Calculations on rhombohedral ordered Sn0.5Ge0.5Sb (space group R3m, rhombohedral) with LDA yield a volume per atom of 31.3 Å^3/atom.